Computed values

Calculations on CaMgCo₄S₈ (F-43m) with PET-OMat-S (machine-learned potential) yield a bulk modulus of 88 GPa.
Calculations on MgCd2ZnS3O (Pm) with PBE yield a bulk modulus of 45 GPa.
Calculations on Zn₂InGa₃O₈ (Cm) with MACE-MPA-0+D3(BJ) (machine-learned potential) yield a bulk modulus of 163 GPa.
Calculations on Ga₃BNP₃ (Amm2) with PBEsol yield a bulk modulus of 116 GPa.
Calculations on BaCd₁₁ (I4₁/amd) with SevenNet-0 (machine-learned potential) yield a bulk modulus of 40 GPa.
Calculations on Fe2Co6PdPtNi6 (I-42m) with EAM (force field) yield a bulk modulus of 175 GPa.
With PBEsol, we obtain for Li₂Zn₃Te₄ (P-43m) a bulk modulus of 37 GPa.
With MACE-MPA-0 (machine-learned potential), we obtain for TiPtCuAl₃ (Amm2) a bulk modulus of 135 GPa.
With SevenNet-0 (machine-learned potential), we obtain for In₃Al₃SbP₂As₃ (P31m) a bulk modulus of 58 GPa.
With MACE-MPA-0 (machine-learned potential), we obtain for MgPtO₂ (R-3m) a bulk modulus of 115 GPa.
Calculations on Hf2ZrTiCl16 (P1) with SevenNet-0+D3(BJ) (machine-learned potential) yield a bulk modulus of 12 GPa.
Calculations on SiGe3S4Se4 (P1) with PET-OMAD-S+D3(BJ) (machine-learned potential) yield a bulk modulus of 26 GPa.